DFT results

Crystal  Symmetry  System  Theory  Remark  Conduction-band effective mass [m₀]
C6H14O5  C2, monoclinic  -  rVV10  -  2.72
BiSe2  C2/m  -  rev-vdW-DF2  doubtful  0.20
Ca3In4O9  R32, rhombohedral  -  EV93  -  0.35
Sc2In2GaN5  R3m, rhombohedral  P = 5 GPa  SCAN  -  0.51
strontium trisulfide  Aea2, orthorhombic  (001) biaxial strain, ε = -2.4%  LDA  -  0.60
RbAu2PSe4  I222, orthorhombic  (001) biaxial strain, ε = +0.75%  rev-vdW-DF2  -  0.35
C4H4AlI3N2  P-1, triclinic  constrained to the C4H4GaI3N2 lattice  HSE06+D3(BJ)  doubtful  4.70
YZrSbO6  P312, trigonal  -  PBEsol  -  0.50